Computed values

According to r²SCAN, a neutral Sn vacancy in CaSn(BO3)2 (R-3) (Sn-rich) has an energy of formation of 12.57 eV.

According to r2SCAN+U, a neutral oxygen vacancy in V6O13 (hexavanadium tridecaoxide) (C2/m, no. 12) (site 4i at 0.11 0 0.8, O-rich) has an energy of formation of 2.54 eV.

According to r²SCAN, a neutral aluminum vacancy in Al3RuSn2Y3 (P-62m, no. 189) (Al-rich) has an energy of formation of 2.19 eV.

According to r²SCAN, a neutral silicon vacancy in Cu3Si (tricopper silicide) (Pm-3m, no. 221) (Si-rich) has an energy of formation of 0.79 eV.

According to r2SCAN+rVV10, a neutral barium vacancy in Ba3P4Sn2 (P2_1/c, no. 14) (site 4e at 0.26 0.07 0.51, Ba-rich) has an energy of formation of 4.93 eV.

At the r²SCAN level, a neutral scandium vacancy in AlN2Sc (Pmc2_1, no. 26) (Sc-rich) shows an energy of formation of 9.88 eV.

At the r²SCAN level, a neutral barium vacancy in BaCaGa4O8 (Imm2, no. 44) (Ba-rich) shows an energy of formation of 10.95 eV.

At the r2SCAN+U level, a neutral manganese vacancy in MnPO4 (manganese(III) phosphate) (Pnma, no. 62) (Mn-rich) shows an energy of formation of 9.25 eV.